Simulation summary

formula; theory; remark; result
melt-quenched amorphous Ge₀.₃₄Si₀.₃₅Te₀.₃₁; r²SCAN+rVV10; "a learned potential made the glass; this method failed its lab check; its conductivities tend to be low"; "kAF (T = 300 K) 0.195 W/mK; α(300 K) 0.141 mm²/s"
amorphous Si73P16B11 oxide; r²SCAN+rVV10; "a learned potential made the glass; this method failed its lab check; its conductivities tend to be low"; "kAF (T = 100 K) 0.412 W/mK; kAF (T = 150 K) 0.567 W/mK; kAF (T = 200 K) 0.678 W/mK; kAF (T = 250 K) 0.759 W/mK; kAF (T = 400 K) 0.909 W/mK; kAF (T = 500 K) 0.965 W/mK"
melt-quenched amorphous ZrMgLaOxNy (Zr:Mg:La = 57:29:14, O:N = 50:50); r²SCAN+rVV10; a learned potential made the glass; "harmonic cV at 100 K 0.180 kJ/(kg K); harmonic cV at 150 K 0.279 kJ/(kg K); harmonic cV at 200 K 0.356 kJ/(kg K); harmonic cV at 250 K 0.412 kJ/(kg K); harmonic cV at 300 K 0.451 kJ/(kg K); harmonic cV at 400 K 0.501 kJ/(kg K)"
melt-quenched amorphous Hf₀.₇₂Al₀.₂La₀.₀₈O₁.₈₆; DFT-r2SCAN; a learned potential made the glass; static relative permittivity 17.330
melt-quenched amorphous Ge₀.₃₄Te₀.₁₅Se₀.₅₁; r²SCAN+rVV10; a learned potential made the glass; "high-frequency dielectric constant ε∞ 8.29; static relative permittivity 12.9"
melt-quenched amorphous Zn₀.₆₉W₀.₁₉Sn₀.₁₂O₁.₅; r²SCAN+rVV10; a learned potential made the glass; "⟨Z*⟩ of O -2.02 e; ⟨Z*⟩ of Sn 4.01 e; ⟨Z*⟩ of W 5.30 e; ⟨Z*⟩ of Zn 2.24 e"
amorphous As47Ge13Se40; r²SCAN+rVV10; "a learned potential made the glass; its conductivities tend to be high"; "Cahill minimum lattice thermal conductivity at 300 K 0.30 W/mK; high-temperature k_min from the Cahill model 0.30 W/mK; longitudinal sound velocity vl 2.42 km s⁻¹; transverse sound velocity 1.31 km s⁻¹"
melt-quenched amorphous Ta₀.₅₅Ge₀.₂₅Si₀.₁₄Nb₀.₀₆O₂.₃₀₅; r²SCAN+rVV10; a learned potential made the glass; "mass per unit volume 5.729 g cm⁻³; Young's modulus 78.181 GPa; average cation coordination 5.017; average bond length d_avg 1.871 Å; per-atom formation energy -2.698 eV atom⁻¹"
melt-quenched amorphous Ge₀.₄₉Sb₀.₀₇Te₀.₂₂Se₀.₂₂; r²SCAN+rVV10; "a learned potential made the glass; this method failed its lab check; its conductivities tend to be low"; kAF (T = 600 K) 0.181 W/mK
melt-quenched amorphous Si₀.₅₁Li₀.₃₄Ge₀.₁₅O₁.₄₉; r²SCAN+rVV10; a learned potential made the glass; "harmonic cV at 100 K 0.281 kJ/(kg K); harmonic cV at 150 K 0.445 kJ/(kg K); harmonic cV at 200 K 0.580 kJ/(kg K); harmonic cV at 250 K 0.689 kJ/(kg K); harmonic cV at 300 K 0.777 kJ/(kg K); harmonic cV at 400 K 0.904 kJ/(kg K)"
amorphous Ge15S40Te29Se16; r²SCAN+rVV10; a learned potential made the glass; "harmonic cV at 500 K 0.330 kJ/(kg K); harmonic cV at 600 K 0.333 kJ/(kg K)"
melt-quenched amorphous As₀.₁₉Te₀.₅₉Se₀.₂₂; r²SCAN with HSE06's shift; a learned potential made the glass; optical constant n at 1550 nm 4.166